First-principles data

Formula & Case & Theory & Angle between the forming bond and the bond to the leaving group [degrees] \\
\hline
the first transition state in the aqueous cleavage of the Ga-O bond of GaF2(H2O)-OGa(OH)2(H2O) (a cluster model of Ga2O3) by HF with H3O⁺ & 3 further explicit waters, etchant at 1 mol/L, its parts already together, a path on which the metal first binds the new group; at this point: Ga-F forms and H transfer & B3LYP-D4/C-PCM & 77 \\